First-principles data

(101)-oriented alpha-cristobalite SiO2 with a silanol number of 4.9 OH/nm2 (all single silanols), reaction O-Si(NCO)3* + H2O → O-Si(NCO)2(OH)* + HNCO (co-reactant's ligand exchange; following O-H* + Si(NCO)4 → O-Si(NCO)3* + HNCO; the grafted Si is bonded to one O of the surface), cell area 1.63 nm² by RPBE//r2SCAN+rVV10 (remark: not checked against measurements) => adsorption energy before reaction (negative if bound) -0.39 eV, reaction energy (from the separated reactants to the separated products) -0.40 eV, reaction energy (from the separated reactants to the separated products, at the best site found) -0.47 eV, reaction energy (from the separated reactants to the adsorbed products, before desorption) -0.47 eV, desorption energy of the gaseous product 0.07 eV
H:Si(100)-2×1 with both atoms of every dimer singly terminated, reaction Si-H* + GeBr4 → Si-GeBr3* + HBr (ligand exchange on a hydrogen-ended surface), cell area 1.18 nm² by HSE06-D3(BJ)//r2SCAN+rVV10 with a ωB97M-V cluster correction (remark: not checked against measurements) => adsorption energy before reaction (negative if bound) -0.57 eV, reaction energy (from the separated reactants to the separated products) -0.37 eV, reaction energy (from the separated reactants to the adsorbed products, before desorption) -0.56 eV, desorption energy of the gaseous product 0.18 eV